Computed values

compound & space group & system & theory & cell volume per atom [Å^3/atom] \\
\hline
Zr5TaSiC3 & P3m1 & - & DFT (LDA) & 15.7 \\
Pb3P2Se6 & P-3 & under uniaxial strain of +1% in the [1-100] direction & DFT-HSE06 & 28.9 \\